Calculations on interstitial N at the (112)[1-10] symmetric tilt grain boundary in θ-CuAl2 (most stable interstitial site that displaces no host atom, one solute atom per 0.83 nm²) with DFT (r2SCAN) (remark: not checked against measurements; it's nearly two separate defects in one place) yield a solute segregation energy from a bulk interstitial position in CuAl2 (negative for binding) of 0.06 eV.
Calculations on an O interstitial at the metastable configuration of the coincidence-lattice interface between Al-terminated θ-CuAl2(001) and N-terminated WC-type TaN(0001) (most stable interstitial site that displaces no host atom, one solute atom per 1.08 nm², matched at 3:15 surface cells, rotated by 15°, TaN strained by 0.1% and -3.7%) with DFT (r2SCAN) (remark: not checked against measurements; an idealized interface, with no sites tried inside the TaN; the clean interface may be only metastable; a lower structure may exist) yield a solute segregation energy from a bulk interstitial position in CuAl2 (negative for binding) of -0.69 eV.